Q: What does scalar-relativistic r2SCAN give for a two-atom system of uncharged Te and Cs in free space (lowest electronic state found, the interaction energy over the bare nuclei's repulsion) (remark: not checked against measurements)?
A: The screening function at an interatomic distance of 1.4 Å is 0.00268, the screening function at an interatomic distance of 1.5 Å is 0.00204, the screening function at an interatomic distance of 1.6 Å is 0.00153, the screening function at an interatomic distance of 1.8 Å is 0.000853, the screening function at an interatomic distance of 2 Å is 0.000439 and the screening function at an interatomic distance of 2.2 Å is 0.000185.

Q: What does scalar-relativistic r2SCAN give for a two-atom system of uncharged Sb and Au in free space (lowest electronic state found, the interaction energy over the bare nuclei's repulsion) (remark: not checked against measurements)?
A: The screening function at an interatomic distance of 0.4 Å is 0.0599, the screening function at an interatomic distance of 0.45 Å is 0.0470, the screening function at an interatomic distance of 0.5 Å is 0.0377, the screening function at an interatomic distance of 0.6 Å is 0.0254, the screening function at an interatomic distance of 0.7 Å is 0.0171 and the screening function at an interatomic distance of 0.8 Å is 0.0116.

Task: estimate the scalar-relativistic r2SCAN result for an isolated pair of neutral Cl and Co atoms (lowest electronic state found, the interaction energy over the bare nuclei's repulsion) (remark: not checked against measurements).
Answer: screening function at an interatomic distance of 0.5 Å 0.0666, screening function at an interatomic distance of 0.6 Å 0.0457 and screening function at an interatomic distance of 0.7 Å 0.0294

Task: estimate the scalar-relativistic r2SCAN result for an isolated pair of neutral S and Sn atoms (lowest electronic state found, the interaction energy over the bare nuclei's repulsion) (remark: not checked against measurements).
Answer: screening function at an interatomic distance of 2 Å -0.000766

Q: What does scalar-relativistic r2SCAN give for an isolated pair of neutral S and Os atoms (lowest electronic state found, the interaction energy over the bare nuclei's repulsion) (remark: not checked against measurements)?
A: The screening function at an interatomic distance of 0.3 Å is 0.122, the screening function at an interatomic distance of 0.35 Å is 0.0955, the screening function at an interatomic distance of 0.4 Å is 0.0756, the screening function at an interatomic distance of 0.45 Å is 0.0600, the screening function at an interatomic distance of 0.5 Å is 0.0480 and the screening function at an interatomic distance of 0.6 Å is 0.0317.

Q: What does scalar-relativistic r2SCAN give for an isolated pair of neutral Cr and Hg atoms (lowest electronic state found, the interaction energy over the bare nuclei's repulsion) (remark: not checked against measurements)?
A: The screening function at an interatomic distance of 1.3 Å is 0.00239, the screening function at an interatomic distance of 1.4 Å is 0.00174, the screening function at an interatomic distance of 1.5 Å is 0.00127, the screening function at an interatomic distance of 1.6 Å is 0.000917, the screening function at an interatomic distance of 1.8 Å is 0.000449 and the screening function at an interatomic distance of 2 Å is 0.000199.

Q: What does scalar-relativistic r2SCAN give for a two-atom system of uncharged S and Te in free space (lowest electronic state found, the interaction energy over the bare nuclei's repulsion) (remark: not checked against measurements)?
A: The screening function at an interatomic distance of 1.3 Å is 0.00464, the screening function at an interatomic distance of 1.4 Å is 0.00315, the screening function at an interatomic distance of 1.5 Å is 0.00200, the screening function at an interatomic distance of 1.6 Å is 0.00113, the screening function at an interatomic distance of 1.8 Å is 2.7e-05 and the screening function at an interatomic distance of 2 Å is -0.000502.

Task: estimate the scalar-relativistic r2SCAN result for a two-atom system of uncharged Mg and In in free space (lowest electronic state found, the interaction energy over the bare nuclei's repulsion) (remark: not checked against measurements).
Answer: screening function at an interatomic distance of 1.1 Å 0.00860, screening function at an interatomic distance of 1.2 Å 0.00616, screening function at an interatomic distance of 1.3 Å 0.00451, screening function at an interatomic distance of 1.4 Å 0.00335, screening function at an interatomic distance of 1.5 Å 0.00252 and screening function at an interatomic distance of 1.6 Å 0.00191